Formula  Symmetry  System  Theory  Remark  Result
CuPt4CoFe2  P4mm  -  r²SCAN+DMFT at 600 K with a fixed double counting, paramagnetic, with an assumed rate for phonons  -  DMFT resistivity at 600 K 67 μΩ·cm; S (DMFT, 600 K) -3.5 uV/K
Mn3FeSi4  R3  -  r²SCAN+DMFT at 600 K with a fixed double counting, paramagnetic, with an assumed rate for phonons  -  DMFT resistivity at 600 K 186 μΩ·cm
Mn2Ho2C3  C2/m  -  r²SCAN+DMFT at 600 K with a fixed double counting, paramagnetic, with an assumed rate for phonons  with mostly assumed scattering  DMFT resistivity at 600 K 104 μΩ·cm; S (DMFT, 600 K) -2.4 uV/K
Ga2Co3Gd  P6/mmm  -  r²SCAN+DMFT at 600 K with a fixed double counting, paramagnetic, with an assumed rate for phonons  with mostly assumed scattering  DMFT resistivity at 600 K 65.1 μΩ·cm
Fe3AlC  R-3m  -  r²SCAN+DMFT at 600 K with a fixed double counting, paramagnetic, with an assumed rate for phonons  with mostly assumed scattering  DMFT resistivity at 600 K 97 μΩ·cm
ZnFe8Hf3  R3m  -  r²SCAN+DMFT at 600 K with a fixed double counting, paramagnetic, with an assumed rate for phonons  -  DMFT resistivity at 600 K 115 μΩ·cm
CoNd5Te2  Pbam  -  r²SCAN+DMFT at 600 K with a fixed double counting, paramagnetic, with an assumed rate for phonons  with mostly assumed scattering  DMFT resistivity at 600 K 116 μΩ·cm; S (DMFT, 600 K) -2.7 uV/K
Ga3Fe2Mn4  P-3m1  -  r²SCAN+DMFT at 600 K with a fixed double counting, paramagnetic, with an assumed rate for phonons  -  DMFT resistivity at 600 K 191 μΩ·cm; S(600 K) from paramagnetic DMFT -3 uV/K
cubic antiperovskite manganese copper nitride  -  -  r²SCAN+DMFT at 600 K with a fixed double counting, paramagnetic, with an assumed rate for phonons  -  DMFT resistivity at 600 K 224 μΩ·cm; S (DMFT, 600 K) -1.1 uV/K
LiNiO2  C2/m  -  r²SCAN+DMFT at 600 K, paramagnetic, with an assumed rate for phonons  -  DMFT resistivity at 600 K 1474 μΩ·cm
D019 SnFe3  P63/mmc  -  r²SCAN+DMFT at 600 K with a fixed double counting, paramagnetic, with an assumed rate for phonons  -  DMFT resistivity at 600 K 134 μΩ·cm; S (DMFT, 600 K) -8 uV/K
Sn7Mn5  I4mm  -  r²SCAN+DMFT at 600 K with a fixed double counting, paramagnetic, with an assumed rate for phonons  -  DMFT resistivity at 600 K 186 μΩ·cm
CoMnP2  Pmc21  -  r²SCAN+DMFT at 600 K with a fixed double counting, paramagnetic, with an assumed rate for phonons  -  DMFT resistivity at 600 K 253 μΩ·cm
D019 Fe3Ge  P63/mmc  -  r²SCAN+DMFT at 600 K with a fixed double counting, paramagnetic, with an assumed rate for phonons  -  DMFT resistivity at 600 K 107 μΩ·cm
Al4GaFe5  P4/mmm  -  r²SCAN+DMFT at 600 K with a fixed double counting, paramagnetic, with an assumed rate for phonons  -  DMFT resistivity at 600 K 99 μΩ·cm; S(600 K) from paramagnetic DMFT -7 uV/K
Ni3CuO6  P-1  double counting: following, bands: r2scan, kelvin: 600  r²SCAN+DMFT at 600 K, paramagnetic, with an assumed rate for phonons  -  DMFT resistivity at 600 K 384 μΩ·cm; S (DMFT, 600 K) -46.4 uV/K
RhRuMn6  P4/mmm  -  r²SCAN+DMFT at 600 K with a fixed double counting, paramagnetic, with an assumed rate for phonons  -  DMFT resistivity at 600 K 110 μΩ·cm; S(600 K) from paramagnetic DMFT -2 uV/K
Co20Mn3B6  Fm-3m  -  r²SCAN+DMFT at 600 K with a fixed double counting, paramagnetic, with an assumed rate for phonons  -  DMFT resistivity at 600 K 90 μΩ·cm; S(600 K) from paramagnetic DMFT -1 uV/K
theta-Al13Fe4  C2/m  -  r²SCAN+DMFT at 600 K with a fixed double counting, paramagnetic, with an assumed rate for phonons  with mostly assumed scattering  DMFT resistivity at 600 K 234 μΩ·cm; S(600 K) from paramagnetic DMFT -18 uV/K
Pd5Fe4  I4/mmm  -  r²SCAN+DMFT at 600 K with a fixed double counting, paramagnetic, with an assumed rate for phonons  -  DMFT resistivity at 600 K 108 μΩ·cm; S (DMFT, 600 K) -9.6 uV/K
Co3MnGe2  P-3m1  double counting: fixed, bands: r2scan, kelvin: 600  r²SCAN+DMFT at 600 K with a fixed double counting, paramagnetic, with an assumed rate for phonons  -  DMFT resistivity at 600 K 133 μΩ·cm; S (DMFT, 600 K) -39.7 uV/K
AlCoFe2  P4/nmm  double counting: fixed, bands: r2scan, kelvin: 600  r²SCAN+DMFT at 600 K with a fixed double counting, paramagnetic, with an assumed rate for phonons  -  DMFT resistivity at 600 K 187 μΩ·cm; S (DMFT, 600 K) -17.3 uV/K
Pr5Co19B6  P6/mmm  -  r²SCAN+DMFT at 600 K with a fixed double counting, paramagnetic, with an assumed rate for phonons  -  DMFT resistivity at 600 K 104 μΩ·cm
Co2FeMn  P4/mmm  -  r²SCAN+DMFT at 600 K with a fixed double counting, paramagnetic, with an assumed rate for phonons  -  DMFT resistivity at 600 K 97 μΩ·cm; S(600 K) from paramagnetic DMFT 10 uV/K